First-principles data

CaEu2V2O8 in R-3m, No. 166 was studied in r2SCAN, where its hole mass (along c) equals 41 m_e.
Within r²SCAN+U, CaFe2O4-type CaCo2O4 is found to have a hole mass (along b) of 4.2 m_e, a hole mass (along c) of 6.0 m_e and a hole mass (along a) of 8.6 m_e.